{"compound": "amorphous multicomponent oxide with In, Ga and Zn cations in a mole ratio of 4:1:1", "system": "O atom (bonded to 2 In, 1 Ga and 1 Zn at 1.82 to 2.30 Å), undefected host, quenched structure no. 6", "method": "r²SCAN with semicore states", "remark": "such values missed their lab check; a learned potential made the glass", "quadrupole coupling C_Q of ¹⁷O [MHz]": -1.86}
{"compound": "gas-phase dissociative ionization e⁻ + TaCl3(OiPr)2 → TaCl3(OiPr) + OiPr⁺ (rearranged) + 2 e⁻", "method": "B2GP-PLYP-D3(BJ)//ωB97X-D3(BJ)", "remark": "not checked against measurements", "thermochemical threshold energy at 0 K [eV]": 10.16}
{"compound": "amorphous In-Zn oxide (In:Zn = 1:5)", "system": "O atom (bonded to 4 Zn at 1.91 to 2.03 Å), defect-free, quenched sample 3", "method": "r²SCAN with semicore states", "remark": "such values missed their lab check; a learned potential made the glass", "quadrupole coupling C_Q of ¹⁷O [MHz]": -2.61}
{"compound": "alpha-quartz SiO2", "space_group": "P3221", "system": "Cu–S complex (Cu_{i}–S_{O}), charge 0, spin 1/2, about C1 symmetry, nucleus: Cu with 2 O at 2.15 to 2.22 Å, 1 S at 2.22 Å and 1 Si at 2.26 Å, part of the defect and with the most spin", "method": "r²SCAN on HSE06 geometries", "remark": "this charge is never the stable one", "net spin on the atom (in its Voronoi cell) [electrons]": 0.322}
{"compound": "Pt", "space_group": "Fm-3m", "system": "in tension along [100], other stresses relaxed", "method": "r²SCAN", "remark": "this method missed its lab check; a lower, probably false magnetic state was set aside; sensitive to the electronic smearing; in r2SCAN an instability sets in before the peak", "ideal tensile strength (first peak of the true stress) [GPa]": 28.5, "ratio of the ideal strength to the Young's modulus": 0.234}
{"compound": "interstitial Rh in amorphous MgAl2O4", "system": "charge state -1, ground-state site in each structural model, averaged over models", "method": "r²SCAN", "remark": "a learned potential made the glass", "Bader charge of Rh [e]": -0.91, "net spin moment [μB]": 0.0}
{"compound": "amorphous Al2O3 with 7.2 OH per nm²", "system": "band of the Hf-Cl stretch of Cl bonded to Hf (one mode per cell) at the reacting site after the step O-H* + HfCl4 → O-HfCl3* + HCl, 1.1 nm² cell", "method": "r²SCAN+rVV10", "remark": "one small patch, and a learned potential made the glass; other bonds also changed, which the equation doesn't show; the product may have lower forms", "mean length of the stretching bonds [Å]": 2.361, "Cartesian force constant between the bond's two atoms (along the bond) [eV/Å²]": 12.1}
{"compound": "CH3OH(ads) → CH3O(ads) + H(ads) on acetylacetonate-covered Ir(111) (1.9 ligands/nm²)", "system": "1.61 nm² cell, acac: acetylacetonate", "method": "RPBE//rev-vdW-DF2", "remark": "the barrier may be too high, as the path starts above the reactants' lowest state; any barrier to entering the layer is left out", "energy of the transition state relative to the gas-phase reactant [eV]": 0.71}
{"compound": "the reaction 5 MoO2Cl2(g) + 11/2 SiH3CH3(g) → Mo5Si3(s) + 5/2 SiCl4(g) + 11/2 CO(g) + 33/2 H2(g) + 9/4 O2(g)", "method": "rev-vdW-DF2", "remark": "this method missed its lab check, putting depositions too far uphill", "electronic reaction energy [eV]": 15.69, "reaction free energy with each gas at 1 bar (200 °C) [eV]": 4.99, "reaction free energy with each gas at 1 bar (300 °C) [eV]": 3.18, "reaction free energy with each gas at 1 bar (400 °C) [eV]": 1.34}
{"compound": "CH3CH2OH(ads) → CH3CHOH(ads) + H(ads) on acetylacetonate-covered Ru(0001) (2.5 ligands/nm²)", "system": "1.59 nm² cell, acac: acetylacetonate", "method": "harmonic transition-state theory on rev-vdW-DF2", "remark": "this method missed its lab check on clean surfaces' barriers", "log10 of the forward rate constant in s⁻¹ (200 °C)": 4.5, "log10 of the forward rate constant in s⁻¹ (300 °C)": 5.9, "log10 of the forward rate constant in s⁻¹ (400 °C)": 7.0, "log10 of the backward rate constant in s⁻¹ (300 °C, per site at unit coverages)": 5.7}
{"compound": "Ni(iPr-dad)2 adsorbed on Al/Ni-terminated NiAl(110) precovered with 0.6 iPr-dad per nm²", "system": "1.64 nm² cell, iPr-dad: 1,4-diisopropyl-1,4-diazabutadiene", "method": "r²SCAN+rVV10//rev-vdW-DF2", "remark": "the same calculation in rev-vdW-DF2 missed its lab check on clean surfaces", "adsorption energy (negative if bound) [eV]": -1.24, "change in adsorption energy from the clean surface (positive if weaker) [eV]": -0.01}
{"compound": "reaction Hf(CH3NCH2)(N(CH3)2)2(Cp)* → Hf(N(CH3)2)2(Cp)* + CH3NCH2* on Si-terminated HfSi(210) (axes b < c < a)", "method": "RPBE//rev-vdW-DF2", "remark": "no saddle was found on the path", "energy of the proposed path's top above the adsorbed reactant [eV]": 0.11}
{"compound": "hydroxylated monoclinic ZrO2(-111), with 4.5 bridging OH per nm²", "system": "surface O atom (bonded to 3 Zr, and to S of the adsorbate; 0.7 Å below the adsorbate-free surface's top heavy atom) beside reacted SOCl2 (split into OS (on O and Zr), HCl (with H from the slab, on Zr) and Cl (on Zr)), coverage 0.75 per nm²", "method": "r²SCAN on r²SCAN+rVV10 geometries", "remark": "other products may be lower", "Bader charge of O (ground state) [e]": -1.34, "Bader charge of O (with the core hole, counting its charge) [e]": -0.81}
{"compound": "N on Si's site near the interface of SiO2 on Si(001) (model 3)", "system": "3.9 Å from interface 1 on the Si side", "method": "TASK", "remark": "one site in one model; shallow levels aren't counted", "stable charge with the Fermi level at the VBM of Si [e]": 0.00, "stable charge with the Fermi level at the CBM of Si [e]": -1}
{"compound": "a 5-atom Cu cluster on bare GaAs(110)", "system": "lowest form found, unreacted with the surface", "method": "r²SCAN+rVV10", "remark": "this method missed its lab check; may include a change of the surface itself; an atom lies within the surface; includes a change of depth between the clusters", "energy to split into adsorbed clusters of 3 and 2 atoms [eV]": 0.92}
{"compound": "ordered Hf0.5Zr0.5O2", "space_group": "Pc", "system": "Au on the Hf site, net spin moment: 1 μB for charge 0, 0 μB for charge -1", "method": "DD-r²SCAN", "remark": "the host also self-traps holes; such barriers missed their lab check, and real ones can be far lower", "classical capture barrier from the configuration-coordinate curves (hole capture at charge -1) [eV]": 0.15, "Marcus capture barrier (hole capture at charge -1) [eV]": 0.10}
{"compound": "amorphous multicomponent oxide with In, Ga and Zn cations in a mole ratio of 1:2:1", "system": "Ga atom (bonded to 4 O; 2.96 Å from the defect) at interstitial H (charge -1; as a hydroxyl; nearest metals Ga at 2.4 Å, Ga at 2.4 Å, In at 2.8 Å, Ga at 2.9 Å and Ga at 3.0 Å)", "method": "HSE06 on r²SCAN geometries", "remark": "such values missed their lab check; a learned potential made the glass; it may ionize in a larger cell; metals trap two of the electrons, and in HSE06 such forms are almost never as stable as charge +1; includes a lasting rearrangement of the glass; the sign means little, as η is near 1", "quadrupole coupling C_Q of ⁷¹Ga [MHz]": 14.5}
{"compound": "single iron atom on the (100) face of silver", "method": "transition-state theory on PBEsol with r²SCAN+rVV10's prefactor", "remark": "the same calculation in r2SCAN+rVV10 missed its lab check on barriers", "rate per path of hopping in the easiest direction (25 °C) [s⁻¹]": 0.18, "rate per path of hopping in the easiest direction (100 °C) [s⁻¹]": 88, "rate per path of hopping in the easiest direction (250 °C) [s⁻¹]": 100000, "rate per path of hopping in the easiest direction (400 °C) [s⁻¹]": 5e+06}
{"compound": "c-Si", "system": "vacancy–Bi complex (V_{Si}–Bi_{Si}), charge +1, spin 1, about Cs symmetry, nucleus: Si with 3 Si at 2.34 to 2.36 Å and 1 Bi at 2.74 Å, 4.5 Å from the atom with the most spin, mean of 2 alike", "method": "PBEsol on HSE06 geometries", "remark": "the ground state is unsure; not a gapped ground state in this method", "net spin on the atom (in its Voronoi cell) [electrons]": 0.089}
{"compound": "AlN(0001) surface with F at three-quarter coverage with respect to the top Al layer", "system": "recoil ejection of F from the surface, 1.00 nm² slab at 0 K, F launched at 8.005 eV along the outward normal from 0.49 Å below the top atom, 2 bonds to substrate Al, single run", "method": "r²SCAN molecular dynamics", "remark": "the fragment may still share charge with the slab where its flight was stopped", "kinetic energy of the F along the normal (at 6.11 fs) [eV]": 6.94, "kinetic energy of the F along the normal (at 12.93 fs) [eV]": 5.18, "kinetic energy of the F along the normal (at 19.49 fs) [eV]": 3.91, "kinetic energy of the F along the normal (at 28.68 fs) [eV]": 2.79, "kinetic energy of the F along the normal (at 39.5 fs) [eV]": 2.05, "kinetic energy of the F along the normal (at 49.66 fs) [eV]": 1.73}
{"compound": "an extra Au atom in amorphous Al2O3", "system": "charge 0, mean over cells' lowest sites", "method": "r²SCAN+rVV10 on r²SCAN geometries", "remark": "not checked against measurements; a learned potential made the glass", "solution energy (against bulk Au) [eV]": 2.78, "solution energy (against a free Au atom) [eV]": -1.04}
{"compound": "wurtzite GaN", "space_group": "P63mc", "system": "Si on Ga's site next to Zn on Ga's site, charge 0, C1 symmetry, local vibrational mode: the 2nd highest of 8, mainly a stretch of N-Si", "method": "HSE06 at r²SCAN's lattice", "remark": "may lie within the host's longitudinal optical band", "harmonic wavenumber [cm-1]": 776}
{"compound": "HfO2(-111) (monoclinic, hydroxylated, 2.3 terminal OH nm⁻² + 2.3 bridging OH nm⁻²)", "system": "surface O atom (bonded to 3 Hf, and to W of the adsorbate; 1.0 Å below the adsorbate-free surface's top heavy atom) beside intact adsorbed W(NtBu)2(NMe2)2, θ = 0.57 nm⁻²", "method": "r²SCAN+rVV10", "remark": "at best metastable, as a reacted form is lower", "shortest bond length O-Hf [Å]": 2.28, "longest bond length O-Hf [Å]": 2.33, "bond length O-W (to the adsorbate) [Å]": 2.18}
{"compound": "the reaction Si3H8* → SiH3SiHSiH3* + H* on Si-terminated tetragonal WSi2(112) precovered with 4.8 CH3 per nm²", "system": "1.24 nm² cell", "method": "harmonic transition-state theory on r²SCAN+rVV10//rev-vdW-DF2", "remark": "the same calculation in rev-vdW-DF2 missed its lab check on clean surfaces' barriers; the layer rearranges into a higher form than its reference, and a lower one may exist; the barrier may be too high, as the path starts above the reactants' lowest state; the surface itself rearranges", "log10 of the backward rate constant in s⁻¹ (300 °C, per site at unit coverages)": 2.3}
{"compound": "an O vacancy in amorphous Ga2O3", "system": "180-atom sample no. 4", "method": "HISS + transition-state theory with r²SCAN prefactors", "remark": "a learned potential made the glass; not checked against measurements; corrected for the glass's own relaxation; a lower path may be missing", "log10 of the defect's diffusivity in cm²/s (at 100 °C, Fermi level at the conduction band minimum, with trapping at charge 0)": -38.1, "log10 of the defect's diffusivity in cm²/s (at 200 °C, Fermi level at the conduction band minimum, with trapping at charge 0)": -30.2, "log10 of the defect's diffusivity in cm²/s (at 300 °C, Fermi level at the conduction band minimum, with trapping at charge 0)": -25.0, "log10 of the defect's diffusivity in cm²/s (at 400 °C, Fermi level at the conduction band minimum, with trapping at charge 0)": -21.4}
{"compound": "GeH4 on hydroxyl-covered wurtzite ZnO(0001), bridging OH density 5.6 nm⁻²", "system": "adsorbed as the whole molecule, 0.92 per square nanometre", "method": "r²SCAN+rVV10", "remark": "the slab has an unscreened polarization field", "net Bader charge on the adsorbate [e]": -0.01, "vacuum level shift on adsorption [eV]": 0.07}
{"compound": "InGaZnO4", "system": "recoiling O atom, layered, Ga/Zn-ordered structure, axes b < a < c, bonded to 1 Ga and 3 In, 182-atom cell at 0 K, kicked about 3° off [010], 43° from pointing at a bonded neighbour, on a line that passes 0.2 Å from the O atom 3.3 Å ahead, one trajectory after a recoil of 15.7 eV", "method": "r²SCAN molecular dynamics", "remark": "may be off, as a trajectory didn't conserve energy well; may depend on the k-points and the cell's size", "potential energy over the perfect crystal's (at 312.19 fs) [eV]": 9.30}
{"compound": "gas-phase ligand exchange Ni(CH2CHCH2)Cp + Al(C2H5)3 → Ni(C2H5)Cp + Al(CH2CHCH2)(C2H5)2", "method": "transition-state theory with Eckart tunneling on ωB97M-V//ωB97X-D3(BJ)", "remark": "not checked against measurements; spin-contaminated; another path may be far faster", "log10 of the reaction probability per collision (100 °C, high-pressure limit)": -17.5, "log10 of the reaction probability per collision (200 °C, high-pressure limit)": -15.2, "log10 of the reaction probability per collision (300 °C, high-pressure limit)": -13.6, "log10 of the reaction probability per collision (400 °C, high-pressure limit)": -12.5}
{"compound": "TaB2", "space_group": "P6/mmm", "system": "Be diffusion by exchange with a vacancy, substituting for Ta, as a complex with a vacant Ta site", "method": "optB86b-vdW on r²SCAN geometries", "remark": "the same calculation in r2SCAN missed its lab check", "activation energy of diffusion at a fixed vacancy concentration [eV]": 4.73}
{"compound": "GeSe glass", "system": "reaction Ge-Ge + HF → Ge-F + H-Ge of one molecule with one Ge-Ge bond, cleaving one typical 2.55 Å bond, attacked Ge center with 2 Se and 2 Ge ligands, leaving Ge with 3 Se and 1 Ge, angles to the bond at the leaving atom 105°, 115° and 132°", "method": "PBE0-D3(BJ) on r²SCAN+rVV10 geometries", "remark": "barely checked against measurements; a learned potential made the glass; probably about 0.2 eV too low, to judge by coupled cluster on molecules", "transition-state energy (relative to the free gas and the empty glass) [eV]": 1.49, "activation barrier (from the molecule's lowest state beside the bond) [eV]": 1.12}
{"compound": "4H-SiC(0001):OH, one OH group per outermost Si", "system": "reaction O-H* + InMe3 → O-InMe2* + CH4 (first ligand exchange), 0.98 nm² surface cell", "method": "HSE06-D3(BJ)//r²SCAN+rVV10 with a CCSD(T) cluster correction", "remark": "not checked against measurements; on the hexagonally stacked one of this polytype's two terraces", "adsorption energy before reaction (negative if bound) [eV]": -0.71, "reaction energy (from the separated reactants to the separated products) [eV]": -1.80, "reaction energy (from the separated reactants to the adsorbed products, before desorption) [eV]": -1.99, "desorption energy of the gaseous product [eV]": 0.19}
{"compound": "regular Si atom (as a self-trapping site) near the interface of HfO2/SiO2 on Si(001)", "system": "d = 2.4 Å into a-SiO2 from interface #1, Si(001) (upper face)/SiO2, site CN = 4 (to O)", "method": "HSE", "remark": "one site in one model", "net spin moment (charge state 0) [μB]": 0.00}